Calculated properties

| Formula | Case | Method | Remark | std. dev. over atoms of the initial-state As 3d BE shift [eV] |
|---|---|---|---|---|
| coherent epitaxial film of AlAs on the (001) surface of GaAs | mean line of the regular As atoms inside the AlAs in a stack | PBEsol on HSE06 geometries | one small model of the interface | 0.00 |